In3Bi3Se8 (R-3m), Te(Bi) center, 1 in 6 / BEEF-vdW (remark: doubtful: it includes the strain energy of another functional's geometry) / energy of substitution: 1.50 eV
SrIrZnSn (R3m), In(Sn) center, 1 in 8 / PET-OMAD-S (machine-learned potential) / energy of substitution: 0.41 eV
Cr5B2P (Fmmm), Sb(Cr) center (9-fold site), 1 in 20 / PET-OMat-S (machine-learned potential) / energy of substitution: 5.11 eV
Pd2BiTe3 (P-3m1), I(Te) center, 1 in 18 / GGA-PBEsol / energy of substitution: 0.18 eV